A Cl atom (bonded to 2 Ga of the surface) of reacted SiMe3Cl (split into C3H9Si (on F) and Cl (on Ga)) on Ga2O3(010) (β phase) after fluorination, 2.9 terminal and 8.7 bridging F atoms per nm² (surface coverage 0.73 nm⁻²) was studied in r2SCAN+rVV10 (remark: the surface is metastable, as it has a lower form; other products may be lower), where its length of the shortest bond from chlorine to surface gallium equals 2.36 angstrom, its maximum bond length r_max(Cl–Ga_surf) equals 2.37 angstrom and its perpendicular height above the outermost heavy atom of the adsorbate-free substrate equals 0.2 angstrom.